We ran r2SCAN meta-GGA on Ra10(PO4)6S (space group P-3) and found that its computed minimum direct band gap is 3.16 eV.

When Sr2GaGeP (space group Cmc21) is calculated with r²SCAN+rVV10, the atomic volume is 27.1 Å³ per atom.

When GdRhTe (space group Pnma) is calculated with r2SCAN meta-GGA, the atomic volume is 21.9 Å³ per atom.

When Pt3Ag2 (space group R-3m) (start: PBEsol) is calculated with G0W0 from PBEsol, the electron lifetime at 2 eV (G0W0 on PBEsol) is 6.6 fs, the electron IMFP at 2 eV from PBEsol-based G0W0 is 8.3 nm, the τh at 2 eV (G₀W₀, PBEsol starting point) is 3.1 fs, the hole λ_inel (2 eV, G₀W₀ on PBEsol) is 1.1 nm and the electron IMFP at 5 eV from PBEsol-based G0W0 is 2.87 nm.

When AgAlS2 (space group P3m1) is calculated with r²SCAN+rVV10, the incompressibility is 88 GPa.

When BaSn2S5 (space group Pccn) is calculated with r2SCAN meta-GGA, the incompressibility is 35 GPa.

When RhSbS (space group P213) is calculated with PBEsol, with HSE06's band energies, the hole DOS effective mass from the HSE06 band structure is 1.46 mₑ and the weighted electron mobility μ(m*_DOS/me)^(3/2) is 150 cm²/(V s).

We ran HSEsol on MgCd4Te5 (space group I-4m2) and found that its E_form is -0.64 eV/atom.

When Sr2NbN3 (space group C2/c) is calculated with r²SCAN+rVV10, the incompressibility is 82 GPa.

When YPd2Ge (space group Pnma) is calculated with r2SCAN meta-GGA, the atomic volume is 18.2 Å³ per atom.

When the (101) facet of Sc3GaS (space group Pnma) is calculated with r2SCAN meta-GGA, the E_surf is 1.14 J/m².

We ran r2SCAN meta-GGA on Mg2ZnAs2 (space group P3m1) and found that its lattice thermal conductivity along the most conductive direction at 300 K (BTE, r2SCAN) is 2.07 W/m-K and its κL(isotopically pure)/κL(natural) − 1 (r2SCAN, 300 K) is 1.16 %.

We ran r²SCAN+rVV10 on Y10Ta4O25 (space group Pm) and found that its E_form is -3.70 eV/atom.

We ran r2SCAN meta-GGA on Ba5In6O14 (space group Cmc21) and found that its theoretical density is 5.54 g cm⁻³, its energy relative to the most stable decomposition products is 85 meV/atom and its atomization energy per atom is 4.77 eV/atom.

When γ-yttrium pyrosilicate is calculated with AMSET (on r²SCAN's bands), the photodiode electron mobility μn is 41.0 cm²/(V s) and the hole mobility in the photodiode is 3.3 cm²/(V s).

When LiTlSnO4 (space group Pmc21) is calculated with HSE06 hybrid DFT, the net spin moment is 0.00 μ_B/atom.

We ran HSE06 hybrid DFT on Mg3MoN4 (space group Pmn21) and found that its phonon thermal conductivity in the direction of highest conductivity at 300 K from HSE06 Boltzmann transport calculations is 41.66 W/m-K.

When La2MgNiO6 (space group R-3) (temperature: 300, mass of: La, mass: 40.0) is calculated with Boltzmann equation in r²SCAN+U, with La's mass set to 40, the fraction of κL due to wave-like tunneling at 300 K from the r2SCAN+U Boltzmann transport equation with one element's atomic mass altered is 13.28 %, the 4ph share of the total scattering rate of heat-carrying phonons at 300 K (r2SCAN+U phonon BTE, mass substitution on one element) is 20.6 %, the phonon MFP at 50% κL accumulation at 300 K from the r2SCAN+U BTE with the atomic mass of one element modified is 3.8 nm, the a-axis lattice thermal conductivity at 300 K (BTE, r2SCAN+U, atomic mass of one element modified) is 3.77 W/m-K, the κ_lat,b(300 K) from r²SCAN+U BTE calculations with the mass of one atomic species changed is 3.77 W/m-K and the phonon thermal conductivity in the c direction at 300 K from the BTE with r2SCAN+U force constants and an artificial mass for one element is 4.55 W/m-K.

When thortveitite (Sc2Si2O7) (space group C2/m) is calculated with HSE06 with spin-orbit coupling where it matters, at 300 K, the density of states effective mass of holes calculated with the HSE06 hybrid functional is 5.52 mₑ.

We ran r2SCAN meta-GGA on the (10-1) facet of two-layer pseudowollastonite (calcium metasilicate) (space group C2/c) and found that its IP is 7.08 eV.

We ran r2SCAN meta-GGA on Ca3UN4 (space group I4/mmm) and found that its E_form is -1.50 eV/atom.

When SrSn3Se4 (space group Cmmm) is calculated with r2SCAN meta-GGA, the elastic shear modulus is 28 GPa and the elastic modulus is 71 GPa.

When olivine-type Ca2GeS4 is calculated with r2SCAN meta-GGA, the elastic shear modulus is 20 GPa and the elastic modulus is 52 GPa.

When SrMg14ZnO16 (space group I4/mmm) is calculated with HSE06 hybrid DFT, the computed band gap with SOC is 5.33 eV, the theoretical density is 3.94 g cm⁻³ and the energy relative to the most stable decomposition products is 84 meV/atom.